DFT results

YCrF7 (P21/c) by r2SCAN+U → effective density of valence states at 300 K 8.6e+20 per cm³, distance to the next valence band of its spin 0.00 eV, distance to the valence top of the other spin 1.25 eV
C16H14F2O3S (P1) by r2SCAN+rVV10 → mean electron mass 2.60 m_e